When BaLuCuS2Te (Cmcm) is calculated with DFT-HSE06, the calculated direct gap E_g,dir is 1.319 eV. We ran PET-OMat-S (machine-learned potential) on Fe₉Hf₂Sc (R-3m, no. 166) (+4.5% biaxial strain in the (0001) plane) and found that its V/N is 14.3 Å3/atom. We ran MACE-MPA-0 (machine-learned potential) on AsC₂Hf₄Sn (P-6m2, no. 187) and found that its V/N is 16.6 Å3/atom. When Ca₂GaPt₂Sn₃ (Cm, no. 8) (at 0.5 GPa) is calculated with SG4, the electronic density of states near the Fermi level (within about 0.2 eV) is 0.326 states/eV per atom.